Computed values

Ba₄TiN₄ (P1̄)
functional: DFT (r2SCAN)
energy above the convex hull: 44 meV/atom
cohesive energy of the solid: 4.58 eV/atom
ρ: 5.68 g/cm³

ScAuGe (Pnma)
functional: DFT (r2SCAN)
Sc 3d partial density of states at the Fermi level per eV per Sc atom: 0.25
Au 5d partial density of states at the Fermi level per eV per Au atom: 0.029
Ge 4s partial density of states at the Fermi level per eV per Ge atom: 0.003
Ge 4p partial density of states at the Fermi level per eV per Ge atom: 0.036

HfNiGa2 (I4mm)
functional: DFT (r2SCAN)
Hf 5d partial density of states at the Fermi level per eV per Hf atom: 0.63
Ni 3d partial density of states at the Fermi level per eV per Ni atom: 0.33
Ga 4s partial density of states at the Fermi level per eV per Ga atom: 0.022
Ga 4p partial density of states at the Fermi level per eV per Ga atom: 0.13

CsTiPS5 (P-1)
functional: r²SCAN+rVV10
cesium electric field gradient (Vzz): -3.64 ×10²¹ V/m²
asymmetry parameter of the electric field gradient at Cs: 0.78
magnitude of e²qQ/h at the Cs site: 0.302 MHz
highest ν_NQR(Cs): 0.061 MHz
titanium electric field gradient (Vzz): -2.30 ×10²¹ V/m²
asymmetry parameter of the electric field gradient at Ti: 0.68